DFT results

Crystal, Case, Theory, Remark, Instantaneous E_k of F in the surface-normal direction at 47.23 fs [eV], Instantaneous E_k of F in the surface-normal direction at 54.31 fs [eV], Instantaneous E_k of F in the surface-normal direction at 63.16 fs [eV], Instantaneous E_k of F in the surface-normal direction at 70.66 fs [eV], Instantaneous E_k of F in the surface-normal direction at 79.66 fs [eV]
"aminated monoclinic HfO2(001), with 3.8 bridging NH2 and 3.8 bridging OH per nm², then modified (added HF: 5.7 per nm²)", "recoil ejection of F from the surface, outward normal impulse on the fluorine atom, bound to 1 surface hafnium atom and recessed 2.32 Å from the highest atom, recoil energy 8.616 eV, one trajectory in a 1.06 nm² cell at 0 K", r2SCAN molecular dynamics, the fragment may still share charge with the slab where its flight was stopped, 4.11, 3.81, 3.47, 3.25, 3.02